| Crystal | Symmetry | Case | Method | Remark | Surface energy per unit area [J m-2] |
|---|---|---|---|---|---|
| ordered Mg$_{0.5}$Zn$_{0.5}$O(110) surface | P4/mmm, #123 | 8.6 Å thick layer | rigid-ion Morse (force field) | - | 1.1 |
| cubic germanium(II) telluride(100) surface | - | 12.0 Å thick layer | r²SCAN | doubtful: it includes the strain energy of another functional's geometry | 0.1 |
| PdNiSi$_2$(010) surface | Pmn2$_1$, #31 | 10.7 Å thick layer | vdW-DF | - | 1.5 |
| ScInGa$_2$O$_6$(10-10) surface | P-3m1, #164 | 8.6 Å thick layer | PBE+rVV10L | doubtful: it includes the strain energy of another functional's geometry | 1.1 |
| Co2HfSi2 | I4/mmm | (100) surface, 5.5 Å film | MACE-MPA-0 (machine-learned potential) | - | 2.4 |
| ordered Ga$_{0.5}$Al$_{0.5}$P(100) surface | P-4m2, #115 | 9.7 Å thick layer | SevenNet-0 (machine-learned potential) | - | 0.8 |
| γ-titanium monoaluminide(110) surface | - | 12.0 Å thick layer | PBE | - | 1.6 |
| Ga$_2$AsBi(11-20) surface | R3m, #160 | 4.2 Å thick layer | PBEsol | - | 0.4 |
| L10 CoPt | P4/mmm | (101) surface, 10.9 Å film | MEAM (force field) | - | 1.9 |
| Ru$_2$Al$_3$(001) surface | I4/mmm, #139 | 7.1 Å thick layer | BLYP | - | 0.9 |
| Y$_2$Sc$_2$InN$_5$(100) surface | C2/m, #12 | 14.4 Å thick layer | PBE | - | 2.6 |
| WMo | Cmmm | (010) surface, 8.9 Å film | EAM (force field) | - | 2.4 |
| rock-salt lithium chloride(110) surface | - | 7.2 Å thick layer | r²SCAN | - | 0.4 |
| AuCuSn$_2$(11-20) surface | P-3m1, #164 | 4.3 Å thick layer | PBE | - | 0.6 |
| orthorhombic dinickel germanide(010) surface | - | 3.8 Å thick layer | PBE | - | 1.5 |
| CdSiCTe | R3m | (11-20) surface, 7.8 Å film | r²SCAN | - | 0.5 |
| trigonal tellurium(0001) surface | - | 6.0 Å thick layer | MACE-MPA-0 (machine-learned potential) | doubtful | 0.3 |
| LiIO$_3$ (lithium iodate) | P6$_3$, #173 | (10-10) slab, 4.7 Å thick layer | MACE-MPA-0 (machine-learned potential) | - | 0.1 |
| TaNbC2 | R-3m | (11-20) surface, 7.8 Å film | SevenNet-l3i5 (machine-learned potential) | - | 2.5 |
| zinc-blende BP | F-43m | (110) surface, 4.8 Å film | WC | doubtful: it includes the strain energy of another functional's geometry | 2.2 |
| BaHCl (barium hydride chloride) | P4/nmm, #129 | (100) slab, 8.8 Å thick layer | PBE+D3 | doubtful: it includes the strain energy of another functional's geometry | 0.6 |
| InSc$_2$BN$_4$(010) surface | Cm, #8 | 8.6 Å thick layer | PET-OMat-S (machine-learned potential) | doubtful: the cells may differ in a second way, such as a distortion that only some of them made, so their differences needn't come from the stated change | 0.8 |
| NiCu$_2$Al$_3$(10-10) surface | P-3m1, #164 | 14.3 Å thick layer | PBE | doubtful: it includes the strain energy of another functional's geometry | 1.3 |
| VNbC$_2$(110) surface | P4/mmm, #123 | 4.4 Å thick layer | PBE | - | 1.4 |